Calculated properties

Formula, Case, Theory, Remark, Minimum Xe ion energy to give the threshold recoil (for any lasting damage) [eV], Minimum electron energy to give the threshold recoil (for any lasting damage) [keV]
HfO2, "recoiling O atom, monoclinic baddeleyite structure, axes a < b < c, β = 99°, bonded to 4 Hf, 192-atom cell at 0 K, kicked about 3° off the line of one of its bonds, away from that neighbour, 43° from pointing at a bonded neighbour, 129° from the c axis, on a line that passes 0.9 Å from the O atom 3.7 Å ahead", r²SCAN molecular dynamics, this method missed its lab check in oxides; from the kinematics of one head-on collision with a free atom, 88.3, 207
BN, "recoiling N atom, hexagonal BN structure, bonded to 3 B, 192-atom cell at 0 K, at r2SCAN+rVV10's lattice, kicked about 3° off [-1010], 3° from pointing at a bonded neighbour, on a line that passes 0.1 Å from the B atom 1.4 Å ahead", r²SCAN molecular dynamics, not checked against measurements; from the kinematics of one head-on collision with a free atom, 243, 391